{"formula": "zinc-blende ZnSe", "sg": "F-43m", "case": "Mg on Zn's site", "xc": "DD-RSH-CAM", "distance from the Mg atom to its nearest neighbour, Se (charge 0) [Å]": 2.51, "displacement of the Mg atom from the lattice site (charge 0) [Å]": 0.02}
{"formula": "wurtzite cadmium(II) selenide", "case": "Mg_i", "xc": "r2SCAN+rVV10", "distance from the Mg atom to its nearest neighbour, Se (charge +2) [Å]": 2.74}